Simulation summary

crystal, symmetry, system, theory, result
trigonal PdPtTe2Se2, P3m1, "sulfur incorporated on the selenium sublattice (next to 3 Pt), 12.5% S substitution", DFT (PBE), density of electronic states g(E) within roughly 0.4 eV on either side of the Fermi level 0.377 states/eV per atom
HfTi3, Imm2, "(100) surface, 4.5 Å film", DFT (PBEsol), mean nearest-neighbor separation 2.734 Å; film thickness (nucleus to nucleus) 2.948 Å; closest atom–atom distance 2.709 Å